Computed values

| Crystal | System | Functional | Remark | Result |
|---|---|---|---|---|
| interstitial C at the asymmetric 48.9° Σ51 (1 -4 0)/(-10 -2 7) grain boundary in bcc Mo | rank 50 among 123 sites, lowest MLIP energy first, solute density 0.81 nm⁻² | LAK + Landauer transport | the same calculation in r2SCAN missed its lab check on pure metals' clean boundaries | excess specific resistance relative to the clean boundary 0.031 fΩ m²; specific resistance 1.10 fΩ m²; mean probability of electron backscattering into the (1 -4 0) grain for incidence from that grain 57.2 %; mean probability of electron backscattering into the (-10 -2 7) grain for incidence from that grain 55.1 %; G/A (Landauer) 0.5120 ×10¹⁵ S/m² |
| interstitial N at the (131) twin boundary in C54 TiSi2 | 1.37 solute atoms per nm², with a the shortest axis and c the longest | LAK + Landauer transport | the same calculation in r2SCAN missed its lab check on pure metals' clean boundaries; may not be converged | excess specific resistance relative to the clean boundary -0.090 fΩ m²; specific resistance 1.81 fΩ m²; average reflection probability R 53.2 %; G/A (Landauer) 0.2935 ×10¹⁵ S/m² |
| fcc Ir Σ5 (210)[001] symmetric tilt grain boundary with Ru segregant | solute in place of Ir, solute density per area 1.21 nm⁻² | PBEsol with spin–orbit coupling + Landauer transport | the same calculation in r2SCAN missed its lab check on pure metals' clean boundaries; the solute hardly binds there; the solute's site lies off the boundary plane; may not be converged | excess specific resistance relative to the clean boundary 0.025 fΩ m²; specific resistance 0.521 fΩ m²; average reflection probability R 50.5 %; G/A (Landauer) 0.9681 ×10¹⁵ S/m² |
| interstitial O at the asymmetric 104° grain boundary (2 -3 5)/(-1 0 -1) in MnP-type NiSi | site ranked 3 of 156 from the most stable by a learned potential, 0.79 solute atoms per nm² | r²SCAN + Landauer transport | this method missed its lab check on pure metals' clean boundaries; the solute changed the boundary's structure; may depend on the cell's size; may not be converged | excess specific resistance relative to the clean boundary -0.224 fΩ m²; specific resistance 1.71 fΩ m²; mean probability of electron backscattering into the (2 -3 5) grain for incidence from that grain 48.8 %; mean probability of electron backscattering into the (-1 0 -1) grain for incidence from that grain 52.6 %; G/A (Landauer) 0.2958 ×10¹⁵ S/m² |